formula; space group; functional; 11 component of the elastic stiffness tensor in Voigt notation [GPa]; 12 component of the elastic stiffness tensor in Voigt notation [GPa]; 13 component of the elastic stiffness tensor in Voigt notation [GPa]; 33 component of the elastic stiffness tensor in Voigt notation [GPa]; 44 component of the elastic stiffness tensor in Voigt notation [GPa]; 14 component of the elastic stiffness tensor in Voigt notation [GPa]
Ti5CN4; R-3m, #166; DFT-r2SCAN; 556; 149; 164; 539; 218; 18.8